First-principles data

| crystal | symmetry | functional | Curie Weiss temperature [K] |
|---|---|---|---|
| monoclinic H2 Mn3 O6 | C2/m | r2SCAN+U | -2.6 |